Computed values

Cu (111), bare, inhibitor layer of pyrrole (bound by pyrrole → C4H4N* + ½ H2), 1.48 nm² of surface per supercell by r²SCAN+rVV10 (remark: this method missed its lab check on layers' densities and losses; the full layer is unfavourable at 200 °C and 100 Pa) → reaction energy per added molecule from 3.4 to 4 per nm² -0.14 eV, reaction energy per added molecule from 4 to 4.7 per nm² 0.39 eV